First-principles data

When the reaction O-H* + PH3 → O-PH2* + H2 on amorphous Al2O3 with 7.2 OH/nm² (lateral cell area 1.11 nm², under 10 Pa of gas) is calculated with transition-state theory on r²SCAN+rVV10 (remark: this method missed its lab check on sticking probabilities; includes a surface proton's move; one patch of a glass that a learned potential made; other bonds change too; the slab has a lower form), the activation energy for reaction out of the adsorbed state from the Arrhenius equation at 250 °C is 2.24 eV, the log10(ν / s⁻¹) of the reaction out of the adsorbed state at 250 °C is 10.9 and the log k (base 10, k in s⁻¹) for the surface reaction from the adsorbed state at 250 °C is -10.7.